r2SCAN+rVV10 gives tetragonal Zr<sub>3</sub>Te(100)/tetragonal Sr<sub>2</sub>Nb<sub>5</sub>O<sub>9</sub>(001) a work of separation of 2.30 J/m², a shortest distance across of 2.20 Å and a contact potential of 0.304 eV.
r2SCAN+rVV10 gives tetragonal CuMnAs(100)/MAX-phase Zr<sub>2</sub>InN(0001) a work of separation of 3.34 J/m², a shortest distance across of 2.64 Å and a contact potential of -0.490 eV.